Computed values

An O atom (bonded to 1 In and 2 Ga; 3.39 Å from the defect) at an O vacancy (charge 0; the missing O was bonded to 1 In, 1 Ga and 2 Zn; nearest metals Ga at 1.7 Å, Zn at 1.7 Å, In at 2.6 Å, Zn at 2.8 Å and Ga at 3.7 Å) in amorphous InGaZnO4 (cooled at 3 K/ps) was studied in DFT-r2SCAN (remark: not checked against measurements; a learned potential made the glass; with the core hole its sign may differ), where its initial-state oxygen 1s core-electron binding energy minus its mean value in the film without defects equals 0.04 eV and its defect-induced initial-state shift in the O 1s binding energy of the same atom equals -0.33 eV. Within r²SCAN+rVV10, one triplet O2 molecule in amorphous SiO2 of low density (at one cell's bottleneck, centred 3.19 Å from the nearest atom of the undisturbed glass, closest contact O to O 3.19 Å, at the transition state) (remark: the glass is a bond-switching model; the search can miss sites where the gas takes an electron or reacts; what the saddle joins is unconfirmed; the top is approximate, as no saddle converged) is found to have a highest harmonic vibrational wavenumber of the guest in the rigid glass of 1640 cm-1, a 2nd highest harmonic frequency of the guest (host atoms fixed) of 70 cm-1, an ω$_{harm}$ of the guest (3rd highest mode, fixed host) of 40 cm-1 and a 4th highest harmonic eigenfrequency of the guest with the glass immobilised of 40 cm-1. Substitutional In (In$_\text{Si}$) in Si-I (total magnetic moment 1 μB for q = 0 and 0 μB for q = -1) was studied in DFT-HSE06 (remark: depends on the cell's size; such values missed their lab check), where its FWHM at 0 K of the luminescence from electron capture by a centre of charge 0 equals 0.10 eV. a Pca2_1 HfO$_2$ (010) slab in vacuum (12 cation layers) (polar axis along c, clean surfaces) was studied in r²SCAN+rVV10 (remark: this method missed its lab check), where its interlayer relaxation between cation layers 1 and 2 relative to the bulk (numbered from the surface, averaged over both faces) equals -3.4 %, its interlayer relaxation between cation layers 2 and 3 relative to the bulk (numbered from the surface, averaged over both faces) equals 0.2 %, its interlayer relaxation between cation layers 3 and 4 relative to the bulk (numbered from the surface, averaged over both faces) equals -0.3 %, its interlayer relaxation between cation layers 4 and 5 relative to the bulk (numbered from the surface, averaged over both faces) equals 0.0 %, its interlayer relaxation between cation layers 5 and 6 relative to the bulk (numbered from the surface, averaged over both faces) equals 0.0 % and its interlayer relaxation between cation layers 6 and 7 relative to the bulk (numbered from the surface, averaged over both faces) equals 0.0 %. Within DFT-r2SCAN, vacancy-assisted diffusion of substitutional Pt on Mo sites in bcc Mo (path: the lowest for long-range travel) (remark: a rival form or path lies close; the same calculation in PBEsol missed its lab check) is found to have a lowest eigenvalue of the saddle-point elastic dipole tensor relative to the orientation-averaged ground state (positive for lattice expansion) of -3.2 eV, an intermediate principal component of the activation elastic dipole, saddle point minus orientation-averaged ground state (positive if it expands the crystal) of 0.8 eV and a largest eigenvalue of ΔP$_{ij}$ = P$_{ij}$(saddle) − ⟨P$_{ij}$(ground state)⟩ averaged over orientations (positive for lattice expansion) of 4.9 eV. An In atom (with a share of the trapped electrons; neighbours O at 2.09, 2.14, 2.14 and 2.28 Å; nearest metal In at 3.08 Å; 1.81 Å from the defect) at an O vacancy holding one H (charge -1; as H on metal; the missing O was bonded to 3 In; nearest metals In at 1.8 Å, In at 1.9 Å, In at 2.2 Å, In at 3.5 Å and In at 3.5 Å) in amorphous In2O3 was studied in HSE06 on r²SCAN geometries (remark: such values missed their lab check, which had only other elements; a learned potential made the glass; it may ionize in a larger cell; metals trap two of the electrons, and in HSE06 such forms are almost never as stable as charge +1), where its ¹¹⁵In nuclear quadrupole coupling constant (C_Q) equals -224 MHz and its EFG asymmetry parameter η equals 0.80. Within rev-vdW-DF2, RuCl_ads on ruthenium (0001) (remark: this method missed its lab check) is found to have a formation energy E$_f$ with respect to solid ruthenium and gaseous HCl and H$_2$ of -0.28 eV.